At the r2SCAN meta-GGA level, tetragonal PbAu2O4 (211) [I41/a] shows an E_vac − E_VBM of 5.76 eV. According to r2SCAN meta-GGA, tetragonal CdBe3Te4 (102) [I-42m] has an E_vac − E_VBM of 5.55 eV. At the r2SCAN meta-GGA level, orthorhombic ordered In0.5Ga0.5N (100) [Pna21] shows an E_vac − E_VBM of 5.43 eV. At the r2SCAN meta-GGA level, monoclinic ordered Ge0.5Si0.5O2 (130) [C2/c] shows an E_vac − E_VBM of 7.96 eV. According to r2SCAN+rVV10, monoclinic SiOTe (001) [P21/c] has an E_vac − E_VBM of 5.32 eV. According to r2SCAN meta-GGA, orthorhombic potassium metavanadate (120) [Pbcm] has an E_vac − E_VBM of 7.17 eV. At the r2SCAN+rVV10 level, tetragonal TlIn3P4 (102) [I-42m] shows an E_vac − E_VBM of 5.33 eV. According to r2SCAN+rVV10, orthorhombic Sr5As2Te2 (130) [Cmcm] has an E_vac − E_VBM of 3.85 eV. At the r2SCAN meta-GGA level, tetragonal MgAl3SnN5 (100) [I-4] shows an E_vac − E_VBM of 4.96 eV. At the r2SCAN meta-GGA level, orthorhombic Hf2N2Po (001) [Immm] shows an E_vac − E_VBM of 4.85 eV. According to r2SCAN+rVV10, orthorhombic LiMgTeBr (010) [Pca21] has an E_vac − E_VBM of 5.65 eV. At the r2SCAN meta-GGA level, hexagonal Li3Ga2N3 (10-10) [P63mc] shows an E_vac − E_VBM of 2.77 eV. At the r2SCAN+rVV10 level, orthorhombic Cs3CaSn2Br9 (011) [Pnma] shows an E_vac − E_VBM of 4.71 eV. According to r2SCAN+rVV10, the (11-20) surface of Mg4Cd4O(O2)F12 [R3m] has an E_vac − E_VBM of 5.13 eV. According to r2SCAN meta-GGA, the (100) surface of β-Ca2SiO4 [P21/c] has an E_vac − E_VBM of 6.10 eV. According to r2SCAN meta-GGA, monoclinic Tl8HfMo6O24 (001) [C2/m] has an E_vac − E_VBM of 6.07 eV.